Computed values

Calculations on rhombohedral Zn3FeCr8S16 (R3m) with r2SCAN yield an electron density of states mass of 4.2 m_e, an effective density of conduction states at 300 K of 2.2e+20 per cm³, a distance to the next conduction band of its spin of 0.00 eV, a distance to the conduction bottom of the other spin of 0.03 eV, a hole mass of 4.4 m_e and a hole density of states mass of 4.2 m_e. With r2SCAN, we obtain for monoclinic LiVTe3O12 (P2) an electron density of states mass of 1.7 m_e, an effective density of conduction states at 300 K of 5.5e+19 per cm³, a distance to the next conduction band of 0.22 eV, a hole mass of 2.5 m_e, a hole density of states mass of 2.3 m_e and an effective density of valence states at 300 K of 8.8e+19 per cm³. Calculations on orthorhombic LiMgSbO4 (Imma) with r2SCAN yield an electron density of states mass of 0.41 m_e, an effective density of conduction states at 300 K of 6.7e+18 per cm³, a distance to the next conduction band of 1.92 eV, a hole mass of 4.7 m_e, a hole density of states mass of 9.4 m_e and an effective density of valence states at 300 K of 7.2e+20 per cm³. With r2SCAN+rVV10, we obtain for monoclinic Na3Np2SbTe6 (C2/m) an electron density of states mass of 0.93 m_e, an effective density of conduction states at 300 K of 2.3e+19 per cm³, a distance to the next conduction band of its spin of 0.01 eV, a hole mass of 5.6 m_e, a hole density of states mass of 5.7 m_e and an effective density of valence states at 300 K of 3.4e+20 per cm³. With r2SCAN+rVV10, we obtain for triclinic C14H15IO4S (P-1) an electron density of states mass of 4.2 m_e, an effective density of conduction states at 300 K of 2.2e+20 per cm³, a distance to the next conduction band of 0.05 eV, a hole mass of 7.5 m_e, a hole density of states mass of 6.8 m_e and an effective density of valence states at 300 K of 4.4e+20 per cm³. With r2SCAN+U, we obtain for ZnVF5 (P21/c) an electron density of states mass of 18 m_e, an effective density of conduction states at 300 K of 2e+21 per cm³, a distance to the next conduction band of its spin of 0.00 eV, a distance to the conduction bottom of the other spin of 1.25 eV, a hole mass of 31 m_e and a hole density of states mass of 18 m_e. With r2SCAN, we obtain for rhombohedral Sb2(SO4)3 (R-3c) an electron density of states mass of 5.6 m_e, an effective density of conduction states at 300 K of 3.3e+20 per cm³, a distance to the next conduction band of 0.00 eV, a hole mass of 1.2 m_e, a hole density of states mass of 1.2 m_e and an effective density of valence states at 300 K of 3.3e+19 per cm³. With r2SCAN+rVV10, we obtain for RbTlCuCl4 (P21/m) an electron density of states mass of 6.5 m_e, an effective density of conduction states at 300 K of 4.1e+20 per cm³, a distance to the next conduction band of its spin of 0.01 eV, a hole mass of 2.8 m_e, a hole density of states mass of 6.6 m_e and an effective density of valence states at 300 K of 4.2e+20 per cm³. Calculations on trigonal C4H8CdF4MoN2O4 (P3221) with r2SCAN+rVV10 yield an electron density of states mass of 20 m_e, an effective density of conduction states at 300 K of 2.2e+21 per cm³, a distance to the next conduction band of 0.00 eV, a hole mass of 3.1 m_e, a hole density of states mass of 2.7 m_e and an effective density of valence states at 300 K of 1.1e+20 per cm³. With r2SCAN+rVV10, we obtain for orthorhombic Ba3AlBi3 (Cmce) an electron density of states mass of 0.52 m_e, an effective density of conduction states at 300 K of 9.3e+18 per cm³, a distance to the next conduction band of 0.29 eV, a hole mass of 0.54 m_e, a hole density of states mass of 0.66 m_e and an effective density of valence states at 300 K of 1.4e+19 per cm³. Calculations on triclinic Li4CrRhO6 (P1) with r2SCAN+U yield an electron density of states mass of 9.4 m_e, an effective density of conduction states at 300 K of 7.2e+20 per cm³, a distance to the next conduction band of its spin of 0.05 eV, a hole mass of 5.7 m_e, a hole density of states mass of 6.0 m_e and an effective density of valence states at 300 K of 3.7e+20 per cm³. With r2SCAN, we obtain for monoclinic Zn3InGaO6 (Cm) an electron density of states mass of 0.23 m_e, an effective density of conduction states at 300 K of 2.7e+18 per cm³, a distance to the next conduction band of 1.43 eV, a hole mass of 8.7 m_e, a hole density of states mass of 9.4 m_e and an effective density of valence states at 300 K of 7.3e+20 per cm³. With r2SCAN+U, we obtain for K2Mn2CrO6 (C2) an electron density of states mass of 6.1 m_e, an effective density of conduction states at 300 K of 3.8e+20 per cm³, a distance to the next conduction band of its spin of 0.35 eV, a distance to the conduction bottom of the other spin of 0.14 eV, a hole mass of 5.4 m_e and a hole density of states mass of 6.4 m_e. Calculations on triclinic Ag9BS6 (P1) with r2SCAN yield an electron density of states mass of 0.17 m_e, an effective density of conduction states at 300 K of 1.8e+18 per cm³, a distance to the next conduction band of 1.94 eV, a hole mass of 1.6 m_e, a hole density of states mass of 3.0 m_e and an effective density of valence states at 300 K of 1.3e+20 per cm³. With r2SCAN, we obtain for double perovskite Sr2GdNbO6 an electron density of states mass of 0.56 m_e, an effective density of conduction states at 300 K of 1.1e+19 per cm³, a distance to the next conduction band of its spin of 0.08 eV, a distance to the conduction bottom of the other spin of 0.15 eV, a hole mass of 3.7 m_e and a hole density of states mass of 3.9 m_e. With r2SCAN, we obtain for monoclinic Sn(SO4)2 (P21/c) an electron density of states mass of 0.65 m_e, an effective density of conduction states at 300 K of 1.3e+19 per cm³, a distance to the next conduction band of 0.72 eV, a hole mass of 23 m_e, a hole density of states mass of 17 m_e and an effective density of valence states at 300 K of 1.8e+21 per cm³. Calculations on orthorhombic KBeScTe3 (Cmcm) with r2SCAN+rVV10 yield an electron density of states mass of 0.89 m_e, an effective density of conduction states at 300 K of 2.1e+19 per cm³, a distance to the next conduction band of 0.14 eV, a hole mass of 0.37 m_e, a hole density of states mass of 0.65 m_e and an effective density of valence states at 300 K of 1.3e+19 per cm³. With r2SCAN+rVV10, we obtain for orthorhombic K2PbCl4 (Pbam) an electron density of states mass of 1.8 m_e, an effective density of conduction states at 300 K of 6.2e+19 per cm³, a distance to the next conduction band of 0.00 eV, a hole mass of 1.7 m_e, a hole density of states mass of 1.9 m_e and an effective density of valence states at 300 K of 6.5e+19 per cm³. Calculations on RbCuSbCl6 (P1) with r2SCAN+rVV10 yield an electron density of states mass of 13 m_e, an effective density of conduction states at 300 K of 1.2e+21 per cm³, a distance to the next conduction band of its spin of 2.27 eV, a hole mass of 11 m_e, a hole density of states mass of 8.8 m_e and an effective density of valence states at 300 K of 6.6e+20 per cm³. Calculations on orthorhombic LaY2TaO7 (Cmcm) with r2SCAN yield an electron density of states mass of 3.5 m_e, an effective density of conduction states at 300 K of 1.6e+20 per cm³, a distance to the next conduction band of 0.00 eV, a hole mass of 1.8 m_e, a hole density of states mass of 2.1 m_e and an effective density of valence states at 300 K of 7.6e+19 per cm³. Calculations on Ca2YPaN4 (P2/m) with r2SCAN yield an electron density of states mass of 0.66 m_e, an effective density of conduction states at 300 K of 1.3e+19 per cm³, a distance to the next conduction band of 0.83 eV, a hole mass of 1.1 m_e, a hole density of states mass of 1.9 m_e and an effective density of valence states at 300 K of 6.7e+19 per cm³. With r2SCAN+rVV10, we obtain for monoclinic Tl3La2DySe6 (C2/m) an electron density of states mass of 1.8 m_e, an effective density of conduction states at 300 K of 5.9e+19 per cm³, a distance to the next conduction band of 0.20 eV, a hole mass of 0.34 m_e, a hole density of states mass of 0.35 m_e and an effective density of valence states at 300 K of 5.2e+18 per cm³. With r2SCAN+U, we obtain for orthorhombic Mn2SiO5 (Pnnm) an electron density of states mass of 15 m_e, an effective density of conduction states at 300 K of 1.4e+21 per cm³, a distance to the next conduction band of its spin of 0.00 eV, a hole mass of 2.7 m_e, a hole density of states mass of 2.5 m_e and an effective density of valence states at 300 K of 9.8e+19 per cm³. With r2SCAN+rVV10, we obtain for tetragonal C10H6Br4Cl2HgN2 (P-4b2) an electron density of states mass of 2.1 m_e, an effective density of conduction states at 300 K of 7.4e+19 per cm³, a distance to the next conduction band of 0.04 eV, a hole mass of 7.1 m_e, a hole density of states mass of 10 m_e and an effective density of valence states at 300 K of 8.3e+20 per cm³.